Pt2GeSi (space group Pmn21), (1 0 0) slab, 5.5 Å slab by DFT (PBEsol) -> work function Φ 4.9 eV